First-principles data

1. W (space group Im-3m), kink in the step along [1-11] on the (110) surface, unreconstructed, from the vicinal (13 11 -4) and (11 7 -2) surfaces with kinks 9.1 and 7.3 Å apart and terraces 9.3 and 8.7 Å wide, mean of its two sorts of kink: r²SCAN+rVV10 on rescaled PBEsol geometries (remark: this method missed its lab check) kink energy 471 meV, inverse linear density of thermal kinks estimated at 25 °C with no kink–kink interaction 1.3e+07 nm, inverse linear density of thermal kinks estimated at 200 °C with no kink–kink interaction 14000 nm, inverse linear density of thermal kinks estimated at 400 °C with no kink–kink interaction 460 nm
2. aluminum (Al) (space group Fm-3m, No. 225), kink in the [011]-directed step bounding the (100) terrace, calculated on vicinal (11 -2 1) with 10.4 Å wide terraces and a kink–kink distance of 8.5 Å, no reconstruction: PBEsol (remark: the same calculation in r2SCAN+rVV10 missed its lab check; not converged with the slab's thickness or the k-mesh) kink energy 126 meV, inverse linear density of thermal kinks estimated at 25 °C with no kink–kink interaction 20 nm, inverse linear density of thermal kinks estimated at 200 °C with no kink–kink interaction 3.4 nm, inverse linear density of thermal kinks estimated at 400 °C with no kink–kink interaction 1.5 nm